Calculated properties

| Crystal | Case | Method | Remark | Lowest of the three vibrational frequencies of S (host atoms fixed) [1/cm] | Intermediate frequency among the three frozen-host vibrational modes of the sulfur atom [1/cm] | Highest of the three S normal-mode frequencies in a rigid host [1/cm] |
|---|---|---|---|---|---|---|
| subsurface interstitial S under the stepped Ru(10-15) surface | 1.0 S atoms/nm², most stable site 2.15 to 4.3 Å deep | rev-vdW-DF2 | a host atom moved far off its site; metastable, as a structure with a displaced host atom lies over 1 eV lower | 244 | 305 | 556 |